DFT results

Compound  Space group  System  Functional  Result
cubic UMgBa2O6  Fm-3m  -  DFT-r2SCAN  compression modulus 116 GPa
tetragonal Hf3GeO8  I-42m  neutral missing O atom  r²SCAN with the RPA's correction  RPA-corrected vacancy formation energy of the most electronegative element 4.54 eV
Sr2TeSe  R-3m  -  r²SCAN+rVV10  crystal density 4.72 g/cm³; energy above the lowest-energy combination of other phases 17 meV atom⁻¹; energy of cohesion 4.47 eV/atom
211 MAX phase AlNb2C  -  -  DFT-r2SCAN  mean atomic volume 15 Å³ per atom